transition-state theory on RPBE//r2SCAN+rVV10 gives the etch step (*O)SiF3 + CF3(g) → *OCF3 + SiF3(g) (CF3• breaking the last Si-O back bond, from the O side; once the site has reacted with 1 HF) on non-crystalline SiO2 with 4.1 F atoms per square nanometre (Si site, starting bonds (Å): F 1.56, F 1.56, F 1.57, O 1.60, cell 1.45 nm²) (remark: r2SCAN+rVV10 missed its lab check on barriers; one patch of a glass that a learned potential made; one site of one small amorphous model; semilocal DFT tends to lower or remove radicals' barriers; the surface is metastable, as it has a lower form) a log10 of the rate of crossing the barrier in s⁻¹ (from the gas at 1 Torr, per free site, 25 °C) of -41.7, a log10 of the rate of crossing the barrier in s⁻¹ (from the gas at 1 Torr, per free site, 250 °C) of -23.1 and a log10 of the rate of crossing the barrier in s⁻¹ (from the gas at 1 Torr, per free site, 600 °C) of -13.1.

transition-state theory on HSE06-D3(BJ)//r2SCAN+rVV10 with a ωB97M-V cluster correction gives the etch step (*Ge)GeF3 + HF(g) → *GeH + GeF4(g) (HF breaking the last Ge-Ge back bond) on Ge(111):H (1 H per top Ge) (1.25 nm² slab model) (remark: r2SCAN+rVV10 missed its lab check on barriers) a log10 of the rate of crossing the barrier in s⁻¹ (from the gas at 1 Torr, per free site, 25 °C) of -29.5, a log10 of the rate of crossing the barrier in s⁻¹ (from the gas at 1 Torr, per free site, 250 °C) of -15.7, a log10 of the rate of crossing the barrier in s⁻¹ (from the gas at 1 Torr, per free site, 600 °C) of -8.3, a log10 of the rate constant of crossing the barrier in s⁻¹ (from the adsorbed state, 25 °C) of -24.7, a log10 of the rate constant of crossing the barrier in s⁻¹ (from the adsorbed state, 250 °C) of -9.0 and a log10 of the rate constant of crossing the barrier in s⁻¹ (from the adsorbed state, 600 °C) of -0.6.